First-principles data

polar orthorhombic (Pca21) HfO2 with Lu on 6.25% of the cation sites and compensating vacancies on 1.56% of the O sites, clamped to the polar phase's (111) plane at +2% biaxial strain, in its own lowest orientation, one quasi-random Hf30Lu2O63 cell by r2SCAN+rVV10 -> mean Bader charge of Lu 2.21 e, mean Bader charge of Hf 2.73 e, mean Bader charge of O -1.37 e